Calculations on interstitial O near the interfaces of the HfO2/SiO2 stack on Si(110) (0.9 Å into the amorphous SiO2 from interface 3, the second interface of SiO2 with HfO2, bonded to 1 Hf + 1 O + 1 Si at charge 0, bonded to 1 Hf + 1 Si at charge -2) with HSE06 (remark: one site in one model; one charge is only metastable; includes a wider rearrangement of the stack; not converged with the cell's size; this method missed its lab check; includes rebonding) yield a ΔQ (0/-2) of 26.1 amu^½ Å.
With PBEsol, we obtain for lanthanum-doped tetragonal HfO2 (P42/nmc) with a dopant cation fraction of 6.25%, compensating oxygen vacancies at a site fraction of 1.56% and the dopants filling neighboring cation planes one by one along the polar phase's c direction (no applied stress or strain, modeled with a Hf30La2O63 cell) (remark: not checked against measurements; the tetragonal cell is distorted, and is tetragonal only on average) an average high-frequency dielectric constant ε∞ of 5.14.
With LDA, we obtain for polar orthorhombic (Pca21) HfO2 with N on 3.12% of the anion sites and compensating vacancies on 1.56% of the O sites ((001) film at -2% biaxial strain, Hf32O61N2 cell, single domain, axis 1 the long one and 3 along the polarization as counted from fluorite) (remark: not checked against measurements) a clamped-film piezoelectric coefficient d33,f along the film normal of -1.46 pm/V.
With r2SCAN on r2SCAN+rVV10 geometries, we obtain for a substrate-free ZrO2 film with a thickness of 6 cation layers, cut parallel to the (001) plane of the polar Pca21 crystal (c-axis polarization, 1×2 cell (53 Å²) containing 1 O vacancy and 2 Y in place of Zr, the dopants in the outermost cation plane on the P+ side, with 2 OH⁻ adsorbed on P+ and 2 H⁺ on P−) (remark: the same calculation in r2SCAN+rVV10 missed its lab check; includes a lasting rearrangement of the host; the doped film is only metastable with the dopants in the middle; includes a rearrangement of a face with the dopants in the middle) an Y seg. energy vs. mid-slab position (favourable when negative) of -0.142 eV per Y.
Calculations on gaseous HfCl(NMe2)2 (name: chlorobis(dimethylamido)hafnium) with G0W0@ωB97X-D3(BJ)//ωB97X-D3(BJ) (remark: not checked against measurements) yield a binding energy of occupied level 19 counted down from the HOMO, degenerate levels counted once of 27.3 eV and a binding energy of occupied level 20 counted down from the HOMO, degenerate levels counted once of 39.2 eV.
With PBEsol ΔSCF on r2SCAN+rVV10 geometries, we obtain for a surface O atom (bonded to H and Si, and to Si of the adsorbate; donating an H bond to O; level with the adsorbate-free surface's top heavy atom) beside intact adsorbed SiF2 on Si(100)-(2×1) with one OH and one H coadsorbed on each dimer in a non-alternating arrangement along the row (0.85 nm⁻² coverage) (remark: its lab check passed, but had no case like this; the surface is metastable, as it has a lower form; at best metastable, as a reacted form is lower) an O 1s binding energy (referenced to the vacuum level of the adsorbate-free surface, calibrated to one measured line) of 537.62 eV.
Calculations on an In atom (bonded to 5 O; to 6 O without the defect; 2.41 Å from the defect) at an O vacancy (charge +2; the missing O was bonded to 2 In and 1 Ga; nearest metals Ga at 2.4 Å, In at 2.4 Å, In at 2.4 Å, Zn at 3.0 Å and In at 3.6 Å) in a-In–Ga–Zn–O with cation ratio In:Ga:Zn = 1:2:1 with HSE06 on r2SCAN geometries (remark: such values missed their lab check, which had only other elements; a learned potential made the glass) yield a ¹¹⁵In quadrupole coupling C_Q (eQV_zz/h) of 102 MHz.
With r2SCAN ΔSCF on r2SCAN+rVV10 geometries, we obtain for a C atom (in CHO; bonded to H and O, and to N of the surface) of reacted CO (turned into CH2NO (with NH2 from the slab, on Si)) on α-cristobalite SiO2(101) with 4.9 NH2 per nm² (coverage 0.61 per nm²) (remark: not checked against measurements; one of several forms of this termination; the surface is metastable, as it has a lower form; other products may be lower; less sure, as electrons probably drifted into a level that the hole pulls down) a C 1s BE shift (reference: C attached to O in CO vapor) of -3.97 eV and a final-state relaxation contribution to the C 1s chemical shift from carbon bonded to oxygen in the free CO molecule of -3.02 eV.
With r²SCAN, we obtain for Te_{O} in α-Al2O3 (M_tot = 1 μ_B at q = +3, M_tot = 0 μ_B at q = +2, metastable state at q = +2) (remark: one charge is never the lowest (negative U); such values missed their lab check) an emission linewidth at 0 K for electron capture by the +3 charge state of 0.66 eV and an emission linewidth at 0 K for hole capture by the +2 charge state of 0.63 eV.
Calculations on an ordered monolayer of the carboxylic acid C12H25NO2 (R-COOH → RCOO* + ½ H2, R = 11-aminoundecyl) on bare Cu(100) (4.51 molecules per nm², 2 per cell) with rev-vdW-DF2 (remark: this kind of calculation missed its lab check) yield a height of the monolayer's topmost atom above that of the uncoated surface, excluding hydrogen atoms of 15.1 angstrom.
With r2SCAN+rVV10, we obtain for W(CO)6 on defective single-layer MoS2 (unsupported), with 1 in 16 S sites of the top S layer vacant (non-dissociative adsorption, θ = 0.72 nm⁻²) (remark: at best metastable, as a reacted form is lower in r2SCAN+rVV10) a slab deformation energy of 0.00 eV, a molecular deformation energy on adsorption of 0.01 eV, an interaction energy of adsorbate and substrate frozen in their adsorbed geometries of -0.48 eV and an E_ads,nl (nonlocal dispersion part of the adsorption energy) of -0.38 eV.
Calculations on H_i in a-In-W-Zn-O (In:W:Zn = 3:1:2) (charge state +1, H forms a hydroxyl on an O with one Zn (2.15 Å) and two In neighbours (2.19, 2.19 Å), nearest other O 1.64 Å from H) with r²SCAN (remark: a learned potential made the glass; this method's wavenumbers just missed their lab check) yield a harmonic O–H stretch wavenumber of 2978 1/cm, a d(O–H) of 1.002 angstrom and a q_Bader(H) of 0.60 e.
With r²SCAN, we obtain for He migration by the interstitial mechanism in Mo3Al (Pm-3n) (remark: not checked against measurements) a classical energy barrier to three-dimensional migration (no ZPE) of 0.22 eV and a 3D migration energy barrier Em with zero-point correction of 0.20 eV.
Calculations on a free-standing 0.96 nm diameter [2-1-10] nanowire of Pd2Si (P-62m) (33 atoms per repeat, as Pd22Si11) with PBEsol on rescaled r2SCAN geometries (remark: partly reconstructed from the ideal cut) yield a Fermi-level DOS per atom of 0.832 states/(eV atom).
With r2SCAN+rVV10 on rev-vdW-DF2 geometries, we obtain for an ordered monolayer of the thiol C4H10S (R-SH → RS* + H*, R = butyl, H* on a surface anion) on pristine RuO2(110) (molecules packed at 2.55 per nm², 1 to a cell) (remark: this kind of calculation missed its lab check; r2SCAN+rVV10's magnetism here may be an artefact; such changes were mostly too negative; without spin, though the layer may be magnetic) a work-function modification Δϕ due to the coating of -0.85 eV.
Calculations on a parallel-plate capacitor of wurtzite-type Al0.67Sc0.33N(0001) with both Al(111) plates grounded (8 cation planes thick, ordered alloy with zigzag chains of the rarer cation, fcc Al strained to fit the film, abrupt single-domain model, polarized from bottom to top, with one N vacancy in the outermost layer at the top interface, one per 55 Å², neutral cell, planes counted from the interface that the polarization points away from) with r2SCAN+rVV10 (remark: not checked against measurements; an electrode reconstructed) yield a cation–anion polar displacement along the film normal in cation plane 7 of 0.49 angstrom and a cation–anion polar displacement along the film normal in cation plane 8 of 0.58 angstrom.
With r2SCAN+rVV10 with PBEsol's Born charges and ε∞, we obtain for rutile TiO2 with 1 Y for Ti and 1 Sb for Ti in 16 formula units (lowest arrangement found, stress-free, space group Cm, the ideal rutile cell's axes a ≤ b, single domain at 0 K and fixed strain) (remark: this method missed its lab check; the rutile cell can't hold a distortion that may lower it; functionals disagree on how polar it is; the cell is polar, so this may be a frozen ferroelectric's response; undoped rutile TiO2 comes out much too soft) a large-signal permittivity along b over ±1 MV/cm of 204, a polarization change ΔP along b under a field of 1 MV/cm applied in the stiffer sense of 17.58 μC cm⁻², a stored energy density ∫E dP from 0 to 1 MV/cm along b, on the stiffer side of the P–E curve of 6.68 J/cm³, an induced polarization along b at 1 MV/cm for the field polarity with the larger response of 18.29 μC cm⁻² and an energy-storage density W at E = 1 MV/cm (E ∥ b, softer polarity) of 6.50 J/cm³.
With r²SCAN, we obtain for diffusion of interstitial nickel in zincite (ZnO) (path: the lowest for long-range travel within one plane, charge +2) (remark: not checked against measurements) an activation energy for migration of 1.15 eV.
Calculations on Pca2₁ Hf0.75Zr0.25O2 with 6.25% Ti on the cation sites (σ = 0, single SQS configuration, Hf23Zr7Ti2O64) with r²SCAN (remark: not checked against measurements) yield a Hill bulk modulus, BH of 189 GPa and a Hill-averaged shear modulus of 109 GPa.
Calculations on MoN(PF3) on Mo/N-terminated β-Mo2N(001) with rev-vdW-DF2 (remark: a ligand is bound by another atom than usual) yield a shortest adsorbate-to-substrate P–Mo bond distance of 2.36 angstrom and a length of the Mo–F bond in the adsorbed state of 2.28 angstrom.
Calculations on a surface W atom (bonded to 2 O and 10 W, and to In of the adsorbate; 1.2 Å below the adsorbate-free surface's top heavy atom) beside the adsorbed product of the step InMe3 → InMe2* + Me* on W(110)-(2×1)-O (θ = 1/2, 3-fold hollow sites) (0.88 nm⁻² coverage) with PBEsol ΔSCF on r2SCAN+rVV10 geometries (remark: its lab check passed, but had no case like this; the product may have lower forms) yield a BE(W 4f7/2) relative to the Fermi edge with single-line experimental calibration of 31.67 eV and a ΔBE(W 4f7/2) vs. the substrate peak of 0.28 eV.
Calculations on Ru on Si's site in 4H-SiC (P63mc) (4H polytype, charge +1, spin 1/2, on the hexagonal site of Si, about C1 symmetry, nucleus: Si with 4 C at 1.88 to 1.91 Å, 3.11 Å from the atom with the most spin) with HSE06 (remark: sensitive to the k-mesh; the isotropic part lacks core polarization) yield an isotropic part of the ²⁹Si hyperfine tensor of -24.4 MHz and a b(²⁹Si) (A∥ = a + 2b) of -4.26 MHz.
Calculations on a Ga atom (bonded to 4 O at 1.82 to 1.94 Å) in amorphous In-Ga-Zn oxide (In:Ga:Zn = 1:4:1) (defect-free, quenched sample 8) with r²SCAN (remark: such values missed their lab check; a learned potential made the glass) yield a nuclear quadrupole coupling constant C_Q of ⁷¹Ga of 21.4 MHz and an electric-field-gradient (EFG) asymmetry η of 0.60.
With HSE06, we obtain for a vacancy of O in α-quartz GeO2 (P3121) (net spin 1 μB at charge +1 and 0 μB at charge 0, in a metastable form at charge 0) (remark: one charge is never the lowest (negative U); such energies were too low in their lab check) a photon energy of vertical emission on electron capture at charge +1, if radiative of 0.61 eV, a vertical photoionisation energy for electron release from charge state 0 of 3.27 eV, a vertical optical emission energy, defect to valence band, charge 0 before capture of 2.32 eV and an E_opt (vertical), hole photoionization to the valence band from charge +1 of 4.97 eV.
Calculations on Si–N bond cleavage in Si(CH3)(NH2)2-NHSiH3 (a cluster model of SiCN) by aqueous F⁻ in the presence of NH4⁺ (1 M pre-complexed etchant, +3 explicit H2O, associative route) with B3LYP-D4/C-PCM (remark: this method missed its lab check; probably overstates the barrier, as another protonated group would leave first; ωB97M-V's Si-N barriers are far below those from measured etch rates) yield a free-energy increase ΔG at 25 °C between the two states identified by ωB97M-V as setting the barrier of 57.1 kJ/mol.
With LAK on r2SCAN geometries, we obtain for an O atom (bonded to 4 Zn; 3.47 Å from the defect) at an O vacancy (charge 0; the missing O was bonded to 3 Zn; nearest metals Zn at 1.5 Å, Zn at 1.7 Å, Zn at 1.7 Å, Zn at 2.9 Å and Zn at 3.2 Å) in amorphous In-Zn-O with In:Zn = 1:2 (remark: such values missed their lab check; a learned potential made the glass) a ¹⁷O quadrupole coupling constant (C_Q) of 2.07 MHz.
Calculations on the transition state of the gas-phase protolysis Ti(CH3)2Cp2 + HCl → Ti(CH3)Cp2Cl + CH4 (reaction path with 2S+1 = 1) with ωB97X-D3(BJ) yield a breaking Ti–C bond length of 2.24 angstrom, a bond order (Mayer) of the Ti–C bond undergoing cleavage of 0.81, a breaking H–Cl bond length of 1.55 angstrom, a bond order (Mayer) of the H–Cl bond undergoing cleavage of 0.55, a Ti-Cl distance (forming bond) of 3.65 angstrom and a Mayer bond order of the forming Ti-Cl bond of 0.15.
Calculations on gaseous SnF2Br2 (name: dibromodifluorotin) with binary-encounter-Bethe (BEB) theory on G0W0 levels//ωB97X-D3(BJ) (remark: this method missed its lab check) yield a maximum of the total ionization cross section σ_ion(E) for electron collisions of 12.8 Å².
With PBEsol, we obtain for tetragonal NbAl3 (I4/mmm) (D0₂₂, strain along the (100) normal only, in-plane cell frozen) (remark: past the first instability in r2SCAN) a true stress σ at a tensile strain of 18% of 28.2 GPa, a true stress σ at a tensile strain of 21% of 29.2 GPa, a true stress σ at a tensile strain of 24% of 29.5 GPa, a true stress σ at a tensile strain of 27% of 29.2 GPa and a true stress σ at a tensile strain of 30% of 28.6 GPa.
With r2SCAN-D4//ωB97X-D3(BJ), we obtain for ZrF4 + SiH(CH3)3 → ZrHF3 + SiF(CH3)3 (gas-phase ligand exchange) (remark: not checked against measurements) a H(products) − H(reactants) at 298 K of 70.4 kJ/mol.
With r²SCAN, we obtain for Mn substituting for Ru at the Σ7 (321)[-111] symmetric tilt grain boundary in CsCl-type RuAl (substituting for Ru 2.9 Å from the boundary plane, one solute atom per 1.00 nm²) (remark: not checked against measurements) a segregation energy relative to a substitutional site in bulk RuAl (negative = favorable segregation) of 0.00 eV.
With HSE06, we obtain for Na on Nb's site in ferroelectric LiNbO3 (R3c) (remark: the carriers may be the host's own; a charge may not be stable) a highest stable charge q of 4 e.